Calculated properties

- Co6AlGe in P4/mmm: PBEsol density of electronic states g(E) within roughly 0.4 eV on either side of the Fermi level 1.210 states/eV per atom, spin polarization ratio near the Fermi energy -64.03 %, highest spin moment of any atom 1.635 μ_B
- Rb2AgBr3Cl in Amm2: r2SCAN+rVV10 density of electronic states g(E) within roughly 0.4 eV on either side of the Fermi level 0.341 states/eV per atom
- Hf4Ti3N7 in R3m: r2SCAN density of electronic states g(E) within roughly 0.4 eV on either side of the Fermi level 0.352 states/eV per atom
- Hf2NiSi3 in Fmmm: r2SCAN+SOC density of electronic states g(E) within roughly 0.4 eV on either side of the Fermi level 0.236 states/eV per atom
- Co3Si in Pm-3m, neutral Si vacancy, 32-atom cell: PBEsol density of electronic states g(E) within roughly 0.4 eV on either side of the Fermi level 1.549 states/eV per atom, spin polarization ratio near the Fermi energy -29.88 %, highest spin moment of any atom 0.810 μ_B
- Sr2FeRuO6 in Fm-3m: PBEsol density of electronic states g(E) within roughly 0.4 eV on either side of the Fermi level 0.477 states/eV per atom, spin polarization ratio near the Fermi energy 30.70 %, highest spin moment of any atom 2.884 μ_B
- Sc6P3As2Sb in C2/m: LDA density of electronic states g(E) within roughly 0.4 eV on either side of the Fermi level 0.184 states/eV per atom
- TaWSe2Te2 in P3m1, neutral point defect V_Ta (next to 6 Se), cell size N_atoms = 36: r2SCAN (remark: doubtful: the cells may differ in a second way, such as a distortion that only some of them made, so their differences needn't come from the stated change) density of electronic states g(E) within roughly 0.4 eV on either side of the Fermi level 0.377 states/eV per atom
- AlB2-type ZrB2 in P6/mmm, point defect W_Zr, sublattice concentration 1/8: AM05 density of electronic states g(E) within roughly 0.4 eV on either side of the Fermi level 0.179 states/eV per atom
- PtIn5 in I4/mcm: r2SCAN density of electronic states g(E) within roughly 0.4 eV on either side of the Fermi level 0.249 states/eV per atom
- In3Se2 in R-3m, neutral point defect Ar_i, cell size N_atoms = 35: PBEsol density of electronic states g(E) within roughly 0.4 eV on either side of the Fermi level 0.270 states/eV per atom
- Y3Ni8Ag in Cm: LDA density of electronic states g(E) within roughly 0.4 eV on either side of the Fermi level 0.868 states/eV per atom
- Ti4WIn3 in P4/mmm, neutral W vacancy, 32-atom cell: HISS density of electronic states g(E) within roughly 0.4 eV on either side of the Fermi level 0.486 states/eV per atom
- Zr3AlS in Cmcm: AM05 density of electronic states g(E) within roughly 0.4 eV on either side of the Fermi level 0.698 states/eV per atom
- BaLaO in P4/nmm, Se substituting for O, 1 in 8: HSE06 (remark: doubtful: a reported test of magnetic order or of stability may not show what is said of it) density of electronic states g(E) within roughly 0.4 eV on either side of the Fermi level 0.796 states/eV per atom
- D022 NbPd3 in I4/mmm, Ge substituting for Pd (site 1 of 2), 6.67% Ge: r2SCAN density of electronic states g(E) within roughly 0.4 eV on either side of the Fermi level 0.531 states/eV per atom